Simulation summary

* Y2Sc2Ge2N (I4/mmm), (100) surface, 10.6 Å thin film: GGA-PBEsol surface energy γ 1.55 J/m^2
* Mn4GeS8 (F-43m), (001) surface, 13.9 Å film: DFT-LDA density of states N(E) averaged over approximately EF ± 0.2 eV 0.527 states/eV per atom, electron spin polarization in an energy window around EF 26.34 %, largest local magnetic moment (spin contribution) 3.982 μ_B
* Cr5Mn, (100) thin film, ~13 Å slab cut parallel to the {100} planes of the cubic parent structure: GGA-PBEsol (remark: doubtful) magnetization M 0.45 Bohr magnetons per atom
* MgScSe2 (P-3m1), S_{Se} center (next to 3 Mg and 3 Sc), 1 out of 18: DFT-LDA (remark: doubtful: it includes the strain energy of another functional's geometry) ΔE_sub -0.55 eV
* YRu2CP (Cmcm), (100) surface, 7.5 Å thin film: HSE03 theoretical VBM–CBM gap 0.00 eV
* Fr2MgF4 (I4/mmm), (100) surface, 8.4 Å thin film: HSE06 hybrid DFT theoretical VBM–CBM gap 6.18 eV
* Ti2Pt3S5Se5 (Cm), sheet, 2 layers: r2SCAN+D3(BJ) cleaving energy 0.40 J/m^2
* Zr2PdH2 (I4/mmm), (100) surface, 4.7 Å thin film: GGA-PBEsol density of states N(E) averaged over approximately EF ± 0.2 eV 0.813 states/eV per atom
* Ti6N5 (C2/m), neutral N_{i} center, 33-atom host supercell: r2SCAN meta-GGA greatest distance moved by any host atom 0.076 Å
* Zr2PdZn2 (P4/mbm), neutral H_{i} center, 30-atom host supercell: WC density of states N(E) averaged over approximately EF ± 0.4 eV 0.763 states/eV per atom
* Sc3Cu4Si2 (P-62m): GGA-PBEsol V/N 15.1 Å3/atom
* ZrTiCSe (P63mc), B_{C} center, 1 out of 8: HSE06 hybrid DFT ΔE_sub 0.52 eV
* Ti4GaC2S (P-6m2): r2SCAN meta-GGA V/N 13.1 Å3/atom
* monoclinic Ga2Se3, I_{Se} center (site 2 of 3), 1 out of 30: HSE06 hybrid DFT (remark: doubtful: it includes the strain energy of another functional's geometry) ΔE_sub 2.17 eV
* In2TeS (Pmn21): AM05 (remark: doubtful: it includes the strain energy of another functional's geometry) E_form -0.35 eV/atom
* AsP (P21/m), Si substituting for As, 1 in 16: rVV10 density of states N(E) averaged over approximately EF ± 0.4 eV 0.156 states/eV per atom
* Co7Pt3 (C2/m): GGA-PBEsol V/N 12.0 Å3/atom
* HgZn3S3Te (P3m1), (11-20) surface, 8.0 Å thin film: HSE06 hybrid DFT surface energy γ 0.18 J/m^2
* SrYSb (I4/mmm), P_{Sb} center, with 25% phosphorus: revTPSS density of states N(E) averaged over approximately EF ± 0.4 eV 1.017 states/eV per atom
* HfZrBi (Pnma), (010) surface, 7.8 Å thin film: r2SCAN meta-GGA mean distance to the closest neighbouring atom 2.946 Å, slab thickness between the outermost nuclei 6.401 Å, shortest interatomic distance 2.917 Å
* NbV4Mn5 (P4/mmm), (110) surface, 4.1 Å film: GGA-PBEsol (remark: doubtful) magnetization M 0.27 Bohr magnetons per atom
* Cu3AsSe4 (Pmn21), (110) surface, 10.1 Å thin film: DFT-LDA density of states N(E) averaged over approximately EF ± 0.2 eV 0.590 states/eV per atom
* Ag3SbF12 (P-1), O_{F} center (site 2 of 6), 1 out of 24: GGA-PBEsol total magnetic moment per cell 1 μ_B, largest local magnetic moment (spin contribution) 0.464 μ_B
* Ag12In6Sn (R-3), neutral Sn_{Ag} center (10-fold site), 38-atom host supercell: HSE06 hybrid DFT density of states N(E) averaged over approximately EF ± 0.4 eV 0.251 states/eV per atom